Calculated properties

Calculations on oxygen vacancy (V_O) close to the interface between amorphous HfO₂ and amorphous In₃GaZn₂O₈ (6.3 Å into the amorphous In3GaZn2O8 from interface 2, total charge +2, reaction: H in the O vacancy + H on a nearby anion → the vacancy + H2) with HSE06 (remark: one path at one site in one model; an end point may not be fully relaxed; the end is hardly a minimum; the products have a lower arrangement; not checked against measurements) yield a reverse barrier of 0.02 eV and a reaction energy (final less initial state) of 1.48 eV.
Calculations on the solution-phase equilibrium H₄SiO₄ + [Hf(OH)₂(H₂O)₆]²⁺ ⇌ [Hf(H₃SiO₄)(OH)(H₂O)₅]²⁺ + 2 H₂O (solvent: water) (ligand, in any protonation state: silicate) with r2SCAN-D4/SMD//B3LYP-D4 with 12 explicit outer waters (remark: not checked against measurements, and ωB97M-V/SMD's mean absolute error on binding constants is 1.8 log units) yield a log10 of the equilibrium constant at 25 °C of 1.7.
With r2SCAN with semicore states, we obtain for a Zn atom (bonded to 4 O at 1.92 to 2.02 Å) in a-InGaZnO (In:Ga:Zn = 2:1:2) (non-defective cell, melt-quench realization 1) (remark: such values missed their lab check; a learned potential made the glass) a quadrupole coupling C_Q of ⁶⁷Zn of 23.5 MHz.
With ωB97M-V//r2SCAN+rVV10, we obtain for the reaction HfCl* + F* + SiCl4(g) → HfCl2* + SiFCl3(g) at a top Hf atom (originally bonded to 6 F) on amorphous-state HfOF₂ (surface unit cell of 1.39 nm²) (remark: not checked against measurements; one site of one small amorphous model) a reaction energy of the ligand's uptake of -0.40 eV.